Calculated properties

bare Cu(110) following nitrogen adsorption, 8.4 × 10¹⁴ cm⁻² N added, 0.72 nm² cell / r²SCAN+rVV10 (remark: a rebuilt layer, which a real surface needn't reach; from a provisional projection) / mean ICOHP before the modification step for the back bonds to copper that remain intact, at a lifted surface copper atom bonded to 2 of the added nitrogen atoms -0.89 eV / ICOHP averaged over the remaining back bonds to Cu after the modification step, for a lifted surface Cu bonded to 2 of the added N atoms -0.52 eV